Calculated properties

Cd4Hg2SeS5 (space group P3m1), +4.5% biaxial strain in the (11-20) plane, other dimensions held; HSEsol (remark: doubtful: the step to a band edge, which was taken from another method's bands, may not hold here); theoretical band-gap energy: 0.72 eV
GaBP2 (space group P3m1); SCAN; formation enthalpy: -0.17 eV per atom